First-principles data

Within PET-OMat-S (machine-learned potential), Ni5Ag3 (Fmmm) is found to have an atomic volume of 13.3 Å³ per atom.